SSeZn2 in P-4m2
functional: DFT-PBE
calculated widest gap near the Fermi level: 1.467 eV
calculated gap between filled and empty levels: 1.467 eV

hafnium germanate (HfGeO4) in Pmn21, vanadium atom occupying a Hf lattice site, substituted fraction x = 1/4
functional: B3LYP
calculated gap between filled and empty levels: 2.977 eV
net spin moment of the cell: 1 μB
largest spin moment on one atom: 0.958 μB

BiNi6SbSn2 in Pmm2
functional: revPBE
density of states within about 0.4 eV of the Fermi level: 0.511 states/eV per atom

SrCaTi2O6 in I-42m, (100) surface, 8.1 Å film
functional: DFT-PBEsol
ionization potential: 6.21 eV

Ge5Si3 in P-43m
functional: WC
remark: doubtful: it includes the strain energy of another functional's geometry
energy of mixing from Si and Ge in the Fd-3m structure: 15.51 meV/atom

W2Mo2S3Se5 in P3m1, Fe substituting for Mo (site 1 of 2), 1 in 6
functional: DFT (LDA)
remark: doubtful: it includes the strain energy of another functional's geometry
substitution energy: 2.65 eV

SeSn2Te in R-3m, neutral V_Te, 28 atoms/cell
functional: DFT-PBEsol
remark: doubtful
net spin moment of the cell: 0.202 μB
largest spin moment on one atom: 0.009 μB

(0001) ScZn3 surface in P63/mmc, 6.5 Å thin film
functional: DFT-PBEsol
work function: 3.86 eV

Ge2STe in Cm, neutral Te_S, 36-site supercell, all Δμ = 0 relative to the elemental phases
functional: DFT-PBE
defect formation energy: 0.40 eV

(100) Lu2N4O3Si3 surface in P-421m, 7.6 Å thin film
functional: MACE-MPA-0 (machine-learned potential)
surface energy: 2.11 J/m²

tantalum nitride (TaN) in P63/mmc, S_N, 25% S doping
functional: DFT-r2SCAN
density of states within about 0.4 eV of the Fermi level: 0.328 states/eV per atom

(101) tetragonal titanium hydride surface, 10.2 Å thin film
functional: PET-MAD-S 1.6 (machine-learned potential)
surface energy: 1.12 J/m²